Computed values

RPBE//r2SCAN+rVV10 predicts that the etch step F(g) → F (on its neighbour Si), with the surface's Si-Si parted (the first reaction of F• near the Ge-Si dimer bond of (*Ge)2(*SiF)GeF) on (100)-(2×1) Si₀.₅Ge₀.₅ with one F on each dimer atom (A = 1.22 nm² per surface cell) (remark: r2SCAN+rVV10 missed its lab check on barriers; a barrierless path may exist; a lower path may exist; another bond may react more easily; its electronic state is in doubt; one random arrangement of the alloy; semilocal DFT tends to lower or remove radicals' barriers; the etchant has already bound at the start; the saddle may be that of another motion) has a transition-state energy relative to the initial state of the path of 0.29 eV and an ETS − E_separated reactants of -2.67 eV.

rev-vdW-DF2//r2SCAN+rVV10 gives the reaction O-H* + O-Hf(C5H5)(NMe2)2* → (O)2Hf(C5H5)(NMe2)* + HNMe2 (later ligand exchange; following O-H* + HfCp(NMe2)3 → O-Hf(C5H5)(NMe2)2* + HNMe2; the grafted Hf is bonded to two O of the surface) on hydroxylated monoclinic ZrO2(-111), with 4.5 bridging OH per nm² (1.33 nm² cell) (remark: r2SCAN+rVV10 missed its lab check on barriers) an activation energy Ea of 0.38 eV, a barrier for the back reaction of the adsorbed products of 0.45 eV and an effective energy barrier including the desorption step (largest climb from any state to any later state) of 0.38 eV.

HSE06-D3(BJ)//r2SCAN+rVV10 gives the etch step (*NH)3SiF + H(g) → (*NH)2SiF• + *NH2 (H• breaking the Si-N back bond, from the N side; NH in place of three of the site's O neighbours) on OH-terminated α-cristobalite SiO₂(101) (4.9 single silanols/nm²) (A = 1.63 nm² per surface cell) (remark: this method missed its lab check on barriers; semilocal DFT tends to lower or remove radicals' barriers; the saddle covers only part of the step) an E(TS) − E(adsorbed state) of 0.90 eV, an ETS − E_separated reactants of 0.93 eV, an activation energy of the reverse reaction, measured from an intermediate of 0.69 eV and an overall barrier height, max(Ej − Ei) for state j after state i of 0.93 eV.

HSE06-D3(BJ)//r2SCAN+rVV10 gives the reaction N-H* + AlCl3 → N-AlCl2* + HCl (first ligand exchange) on beta-Si₃N₄ (0001) surface, 6.0 NH₂/nm² + 6.0 NH/nm² (lateral cell area of 1.50 nm²) (remark: r2SCAN+rVV10 missed its lab check on barriers; the saddle may be that of another motion) a barrier height referenced to the adsorbed state of 1.39 eV, an ETS − E(separated reactants) of -1.17 eV, an activation energy of the reverse reaction starting from an intermediate of 0.29 eV and an effective energy barrier including the desorption step (largest climb from any state to any later state) of 1.76 eV.

r2SCAN+rVV10 gives the reaction HfCl4 → HfCl3* + Cl* on Co (0001), bare (slab cell with a surface area of 0.84 nm²) (remark: this method missed its lab check on barriers) a surface reaction barrier starting from the adsorbed state of 0.13 eV and an energy of the transition state with respect to the separated reactants of -2.07 eV.

ωB97M-V//r2SCAN+rVV10 predicts that the reaction SiMe(NMe2)3 → SiMe(NMe2)2* + NMe2* (SiMe(NMe2)3 = tris(dimethylamino)(methyl)silane) on amorphous Al2O3 with 7.2 OH per nm² (1.11 nm² cell) (remark: r2SCAN+rVV10 missed its lab check on barriers; a lower path may exist; one patch of a glass that a learned potential made; the slab has a lower form) has a surface reaction barrier starting from the adsorbed state of 1.86 eV and an energy of the transition state with respect to the separated reactants of 0.55 eV.

r2SCAN+rVV10 gives the reaction Zr(NMe2)4 → C8H23N4Zr* + H* (by C-H scission, on the surface's metal atoms; Zr(NMe2)4 = tetrakis(dimethylamido)zirconium) on bare TiN(100) (1.16 nm² cell) (remark: this method missed its lab check on barriers; crowded by its periodic images) a surface reaction barrier starting from the adsorbed state of 0.89 eV and an energy of the transition state with respect to the separated reactants of -2.29 eV.

r2SCAN+rVV10 predicts that the reaction Ru(PhEt)(Et-chd·H)* + H2 → Ru(Et-chd·H)(H2)* + PhEt (with the co-reactant's H-H bond parted) on amorphous TiO2 with 4.1 OH per nm², carrying the product of O-H* + Ru(PhEt)(Et-chd) → O-Ru(PhEt)(Et-chd·H)* (1.46 nm² cell) (remark: not checked against measurements; a lower path may exist; from a constrained structure, not a true saddle; one patch of a glass that a learned potential made; the precursor's own reaction is doubtful) has a surface reaction barrier starting from the adsorbed state of 0.44 eV and an energy of the transition state with respect to the separated reactants of 0.35 eV.

r2SCAN+rVV10 predicts that the reaction O-H* + SiMe3(NMe2) → O-SiMe3* + HNMe2 (first ligand exchange) on monoclinic HfO₂(001) with a bridging hydroxyl coverage of 7.6 OH/nm² (lateral cell area of 1.06 nm²) (remark: this method missed its lab check on barriers) has a barrier height referenced to the adsorbed state of 0.71 eV, an ETS − E(separated reactants) of -0.25 eV, a barrier for the back reaction of the adsorbed products of 1.24 eV and an effective energy barrier including the desorption step (largest climb from any state to any later state) of 0.71 eV.

rev-vdW-DF2//r2SCAN+rVV10 gives the reaction Mo(C6H6)2 → C12H11Mo* + H* (by C-H scission) at a full inhibitor layer of (dimethylamino)trimethylsilane (bound by SiMe3(NMe2) → SiC5H14N* + ½ H2; 2.0 per nm²), less one molecule per cell, on Mo (110), bare (slab cell with a surface area of 1.54 nm²) (remark: not checked against measurements) a surface reaction barrier starting from the adsorbed state of 0.12 eV.

HSE06-D3(BJ)//r2SCAN+rVV10 gives the reaction Si3H8(g) → Si3H7* + H* (dissociative adsorption) at the two atoms of one dimer (bare Si and bare Si) on otherwise H-passivated Si(001)-(2 × 1) surface (lateral cell size 2.36 nm²) (remark: r2SCAN+rVV10 missed its lab check on barriers) an E_act (adsorbed reactants → TS) of 0.11 eV, a barrier height measured from the separated reactants of -0.78 eV, a reverse barrier of 2.09 eV and an overall kinetic barrier (largest E_later − E_earlier over all pairs of states) of 0.11 eV.

PBE0-D3(BJ) on r2SCAN+rVV10 geometries gives the reaction Si-O + NH3 → Si-NH2 + H-O of one molecule with one Si-O bond in glassy Si₂N₂O (3 typical bonds, averaged) (remark: barely checked against measurements; a learned potential made the glass; probably about 0.2 eV too low, to judge by coupled cluster on molecules; at some sites the attacked bond doesn't fully break; includes the molecule's move from another atom, where it may react more easily; at some sites a higher saddle may lie on the way) an activation barrier ΔE‡ referenced to the molecule's most stable precursor state at the bond of 3.01 eV.

RPBE//r2SCAN+rVV10 predicts that the reaction AsH3(g) + Cl* → AsH2* + HCl(g) (exchange with a surface group; the two bonds swap partners) at a surface Ge atom on chlorine-covered germanium (111) surface (lateral cell area of 1.25 nm²) (remark: not checked against measurements) has a barrier height referenced to the adsorbed state of 2.39 eV, an ETS − E(separated reactants) of 2.45 eV, a barrier for the back reaction of the adsorbed products of 2.34 eV and an effective energy barrier including the desorption step (largest climb from any state to any later state) of 2.45 eV.

r2SCAN+rVV10 predicts that the reaction C (second layer) + Si (top layer) → C (top layer) + Si (second layer) (direct exchange between the top two layers; the two bonded atoms swap places directly, with no adatom or vacancy to help) on (2×1) phase of H-covered Si(001) (lateral cell area of 2.36 nm²) (remark: not checked against measurements; a spin crossing wasn't calculated; a structure isn't fully relaxed; its electronic state is in doubt) has an activation energy Ea of 3.01 eV and a reverse barrier of 3.45 eV.

rev-vdW-DF2 on r2SCAN+rVV10 geometries gives the reaction Si-O + H2O → Si-OH + H-O of one molecule with one Si-O bond in amorphous MgSiO3 (at one 1.61 Å bond picked as typical, with the attacked Si bonded to 4 O, and the leaving O to 1 Si and 3 Mg at angles of 82°, 99° and 113° to the bond) (remark: barely checked against measurements; a learned potential made the glass; other bonds change too; probably about 0.2 eV too low, to judge by coupled cluster on molecules; the search is unsure in glasses with a metal; includes the molecule's move from another atom, where it may react more easily; the attacked bond doesn't fully break) an activation barrier ΔE‡ referenced to the molecule's most stable precursor state at the bond of 1.21 eV.

rev-vdW-DF2//r2SCAN+rVV10 gives the reaction [C2H3O2]* + Ru(tmm)(CO)3 → [C2H3O2]Ru(tmm)(CO)2* + CO (Ru(tmm)(CO)3 = tricarbonyl(trimethylenemethane)ruthenium) at a full inhibitor layer of acetic acid (bound by AcOH → C2H3O2* + H*; 3.2 per nm²), less one molecule per cell, on clean (001) surface of C54-type TiSi₂ (slab cell with a surface area of 1.57 nm²) (remark: not checked against measurements; an unconfirmed saddle; its electronic state is in doubt; the slab has a lower form) a surface reaction barrier starting from the adsorbed state of 1.16 eV.

ωB97M-V//r2SCAN+rVV10 predicts that the reaction H* + H* → H2(g) (recombinative desorption) at two neighbouring top atoms (Ga-H and Ga-H) on H-covered Al0.25Ga0.75N(0001) (H on three top atoms in four, 1.04 nm² cell) (remark: r2SCAN+rVV10 missed its lab check on barriers; one random arrangement of the alloy) has an activation energy Ea of 2.85 eV and a barrier for the back reaction of the adsorbed products of 0.43 eV.

r2SCAN+rVV10 predicts that the reaction NH3(g) → NH2* + H* (dissociative adsorption; NH2 goes to the Ga atom and H to the N atom) at two top atoms that surface each other across a trough (bare Ga and bare N) on bare GaN(101̄0) surface (lateral cell area of 1.32 nm²) (remark: this method missed its lab check on barriers) has a barrier height referenced to the adsorbed state of 0.20 eV, an ETS − E(separated reactants) of -1.46 eV and a reverse barrier of 0.23 eV.

r2SCAN+rVV10 gives the etch step *WF + *F → WF2(g) (the W is an adatom, and takes F from the terrace) on (110) surface of tungsten carrying 3.5 F per nm² on the terrace (A = 1.13 nm² per surface cell) (remark: not checked against measurements) an energy barrier of 0.71 eV and an ETS − E_products(ads) of 0.90 eV.

rev-vdW-DF2//r2SCAN+rVV10 gives the reaction MoO2Cl2 → MoO2Cl* + Cl* on bare cubic TaN(100), distorted (1.54 nm² cell) (remark: r2SCAN+rVV10 missed its lab check on barriers; a higher saddle may lie on the way; a structure isn't fully relaxed; its electronic state is in doubt; the ideal slab's distortion is peculiar to this cell; the saddle may be that of another motion) a surface reaction barrier starting from the adsorbed state of 0.89 eV and an energy of the transition state with respect to the separated reactants of -4.92 eV.

HSE06-D3(BJ)//r2SCAN+rVV10 predicts that the reaction [C4H9O3P]H* + MoCl5 → [C4H9O3P]MoCl4* + HCl at a full inhibitor layer of butylphosphonic acid (bound by BuPO3H2 + OH* → PC4H10O3* + H2O; 5.6 per nm²) on Cu2O(100) with 5.6 bridging OH per nm² (a model of copper's native oxide) (1.43 nm² cell) (remark: not checked against measurements; from a constrained structure, not a true saddle; its electronic state is in doubt; the adsorbed precursor is ionized, so this holds only at about one per cell) has a surface reaction barrier starting from the adsorbed state of 4.94 eV.